trigonal SnSbAsO6 in P312 by SOGGA → effective mass of electrons 0.31 m_0